First-principles data

Formula; Symmetry; Case; Functional; Remark; Isotropic component of the ⁹¹Zr hyperfine tensor [MHz]
monoclinic zirconium dioxide; P2₁/c, no. 14; vacancy on the O sublattice, charge -1, spin 1/2, on the O site with 4 Zr at a mean 2.21 Å, about C1 symmetry, nucleus: Zr with 7 O at 2.05 to 2.29 Å, 5.81 Å from the atom with the most spin; PBEsol on HSE06 geometries; "hardly checked against measurements for such a metal; much of the isotropic part may be the PAW potential's error; the isotropic part is numerically unsure by about 3 MHz; the orbital term is left out, and may be large; the isotropic part lacks core polarization"; -10.5
monoclinic ordered Hf₀.₅Zr₀.₅O₂; Pc, no. 7; vacancy on the O sublattice complexed with an Al-on-Hf substitution, polar orthorhombic phase, Hf and Zr in alternate (001) planes, charge 0, spin 1/2, on the O site with 2 Hf and 2 Zr at a mean 2.19 Å, about C1 symmetry, nucleus: Zr with 6 O at 2.04 to 2.28 Å, 3.45 Å from the atom with the most spin; r²SCAN on HSE06 geometries; "hardly checked against measurements for such a metal; much of the isotropic part may be the PAW potential's error; the isotropic part is numerically unsure by about 3 MHz; the orbital term is left out, and may be large; the isotropic part lacks core polarization; in a test radical the isotropic part was over 25% off the all-electron value"; -7.22